DFT results

PBEsol on HSE06 geometries predicts that an O(i)-As(Si) pair in 4H-SiC (P63mc, #186) (4H polytype, charge 0, spin 1/2, on the quasi-cubic site of Si, about C1 symmetry, nucleus: C with 4 Si at 1.89 Å, 3.51 Å from the atom with the most spin) (remark: this charge is never the stable one; probably depends on the cell's size) has an A_iso(¹³C) of 34.2 MHz, a ¹³C anisotropic hyperfine parameter b (A∥ = a + 2b) of -0.04 MHz and a local spin population from Voronoi analysis of 0.007 electrons.

PBEsol on HSE06 geometries gives a H(i)-V(C) pair in cubic diamond (C) (charge 0, spin 3/2, about C3v symmetry, nucleus: C with 4 C at 1.54 Å, 2.52 Å from the atom with the most spin, mean of 3 alike, the higher in isotropic coupling's size of 2 such) (remark: a state with opposed spins is lower; not HSE06's ground state) an A_iso(¹³C) of 3.31 MHz, a ¹³C anisotropic hyperfine parameter b (A∥ = a + 2b) of -0.41 MHz and a local spin population from Voronoi analysis of 0.013 electrons.